With hybrid DFT (HSE06), we obtain for Ca4MgTe2S3 [R-3m] a calculated least direct gap of 2.66 eV and a calculated band gap with spin-orbit coupling of 1.58 eV.
With DFT (r2SCAN), we obtain for Rh$_4$In$_3$Li$_2$NaF$_{24}$ [R$\bar{3}$] an elongation of the equilibrium shape of 1, a flatness of the equilibrium shape of 1.74, a share of the equilibrium shape on its main form of face of 42 %, a mean surface energy of the equilibrium shape of 0.61 J/m², a formation energy of a 5 nm particle of -2.319 eV per atom and a sphericity of the equilibrium shape of 0.84.
With DFT (r2SCAN), we obtain for WLuO$_4$Br [P4/nmm] an energy of formation of -2.7 eV per atom.
With r2SCAN+rVV10, we obtain for Bi$_3$Ca$_2$Ba$_3$ [P6$_3$/mcm] a bulk modulus of 30 GPa.